First-principles data

PET-OMat-S (machine-learned potential) run on LiScSe4Zn2 (I-42m), at 0.5 GPa (remark: without LO-TO splitting) finished: highest optical phonon frequency at Γ = 339 1/cm
DFT (PBEsol) run on Nb2NiRu (P4/mmm) (remark: without LO-TO splitting) finished: highest optical phonon frequency at Γ = 260 1/cm